When the aqueous cleavage of the Si-N bond of SiF2-NH in the ring SiF2NH(SiH2NH) (a cluster model of silicon nitride) by acid hydrolysis with H3O⁺ (3 further explicit waters, etchant at 1 mol/L, direct path with no adduct) is calculated with r2SCAN-D4/SMD//B3LYP-D4 (remark: this method missed its lab check), the Gibbs energy of the reactant complex relative to the separated reactants (25 °C) is 30.1 kJ/mol and the Gibbs energy of the product complex relative to the separated reactants (25 °C) is -113.2 kJ/mol.